We ran r2SCAN+U on CuZnSi2O6 (space group C2/c) and found that its paramagnetic Curie temperature θp is -3.0 K.
We ran r2SCAN meta-GGA on perovskite PrScO3 and found that its elastic constant C44 is 90.4 GPa, its elastic constant C55 is 85.4 GPa and its elastic constant C66 is 105 GPa.